DFT results

[r2SCAN meta-GGA] Sc4Si2N (space group I4/mmm, No. 139), at the lattice parameters of Sc4Ge2N: average distance from each atom to its closest neighbor = 2.377 Å, mean distance d_avg of the 9 nearest atoms from the Si site = 2.948 Å
[rev-vdW-DF2] SbGaSeTe2 (space group R3m, No. 160), pressurized to 2 GPa: atomic volume = 26.7 Å³/atom
[PET-OMAD-S+D3(BJ) (machine-learned potential)] MgBeSnPbP4 (space group Ama2): B0 = 65 GPa
[r2SCAN meta-GGA] Cd3S2Se (space group R3m): E_form = -0.80 eV per atom
[HSE06 hybrid DFT] Co3Pd (space group P-6m2, No. 187), ferromagnetic configuration: total magnetic moment per atom = 1.45 Bohr magnetons per atom
[r2SCAN+rVV10] TaNb2Mo8 (space group C2/m): E_form = -0.11 eV per atom
[DFT (PBEsol)] AuCu (space group Pm-3m, No. 221): density of states within about 0.2 eV of the Fermi energy = 0.300 states/eV per atom, ⟨vF⟩ = 10.91 10⁵ m/s, elastic stiffness constant C11 = 165.3 GPa, elastic stiffness constant C12 = 172.1 GPa, elastic stiffness constant C44 = 86.05 GPa
[PBEsol+DMFT] Ta2Cr3Fe (space group R-3m, No. 166): largest persistent d-electron local moment in the paramagnet = 0.640 Bohr magnetons, max. d-shell μ_inst = 1.961 Bohr magnetons, mass enhancement factor = 1.371
[MACE-MPA-0 (machine-learned potential)] MgSn4S5 (space group I4/m, No. 87) (remark: doubtful: the cell is unstable against strain in DFT): modulus of rigidity (Hill average) = 8.69 GPa, VRH Young's modulus = 24.13 GPa, elastic stiffness constant C11 = 52.68 GPa, elastic stiffness constant C12 = 16.25 GPa, elastic stiffness constant C13 = 26.85 GPa, elastic stiffness constant C33 = 100.1 GPa
[EAM (force field)] Ti2TaW5 (space group P42/mmc, No. 131): lowest zone-center optical phonon frequency (negative if imaginary) = 101.5 cm-1
[r2SCAN meta-GGA] Sr3HfFeRuO9 (space group P3m1) (remark: doubtful): lattice parameter a = 5.552 Å, c-axis length = 6.819 Å, average distance from each atom to its closest neighbor = 2.091 Å
[PBEsol+DMFT] Ru2CoNiAl4 (space group P4mm, No. 99): largest persistent d-electron local moment in the paramagnet = 0.172 Bohr magnetons, max. d-shell μ_inst = 1.367 Bohr magnetons, mass enhancement factor = 1.225
[TM] FeSn (space group P6/mmm) (remark: doubtful: it includes the strain energy of another functional's geometry): E_form = -0.12 eV per atom
[HSE06+D3] TaNb2Se6H3 (space group Cm), Cm order with 33% unlike pairs: total energy with respect to the Cm configuration with 67% unlike-atom pairs = 0.542 meV/atom
[HSE12] CdAlBr5 (space group Immm, No. 71): calculated bandgap energy = 1.65 eV
[DD-r2SCANH] PbHfN2O8 (space group P-3, No. 147): calculated bandgap energy = 6.41 eV